Simulation summary

With r2SCAN on r2SCAN+rVV10 geometries, we obtain for a C atom (in C4H12N2Zr; bonded to 3 H and N; one of 4 alike) of the adsorbed product of the step O-H* + O-Zr(NMe2)3* → (O)2Zr(NMe2)2* + HNMe2 (earlier: Zr(NMe2)4 binds at O-H and loses NMe2 as HNMe2) on a-SiO₂ (4.1 OH/nm²) (surface coverage 0.69 nm⁻²) (remark: one small patch, and a learned potential made the glass; the surface is metastable, as it has a lower form; the product may have lower forms) a ground-state q_Bader(C) of 0.42 e, a Bader charge on C in the core-hole state, including the charge of the hole of -0.74 e, a Bader electron gain ΔN of the adsorbate in response to core ionization (overestimates the transferred charge) of 0.11 and a range of initial-state C 1s core-level shifts among like atoms (max − min) of 0.31 eV.